orthorhombic W$_{2}$IrPt intermetallic [Cmmm, #65] was studied in hybrid DFT (HSE06), where its density of states within about 0.2 eV of the Fermi energy equals 0.441 states/eV per atom and its mean magnitude of the group velocity on the Fermi surface equals 6.342 10⁵ m/s.